crystal, symmetry, case, method, ΔEf [eV per atom]
Hf₃Te₂, "I4/mmm, #139", -, r²SCAN+rVV10, -0.71
BaHg₂Tl, "Fm3̄m, #225", without spin polarization, r2SCAN meta-GGA, -0.46
delafossite platinum cobalt oxide, -, -, r2SCAN meta-GGA, -1.08
LiCoSbO₄, "Imma, #74", -, r2SCAN meta-GGA, -1.64
YTeSe, "C2/m, #12", -, r²SCAN+rVV10, -1.63
SbSiTe₃, "R3̄, #148", -, DFT (PBEsol), -0.10
Ni₂SbTe, "P6̄m2, #187", -, r2SCAN meta-GGA, -0.20
TbCu₄Al₈, "I4/mmm, #139", -, r2SCAN meta-GGA, -0.35
Ge₃AsP₂, "C2/m, #12", -, r²SCAN+rVV10, -0.03
InTa₂Se₄, "Imm2, #44", -, r²SCAN+rVV10, -0.83
zircon-type titanium orthosilicate, -, -, HSE06 hybrid DFT, -2.91
Cu₂GeTe₂Se, "Cmc2₁, #36", -, HSE06+D3, -0.14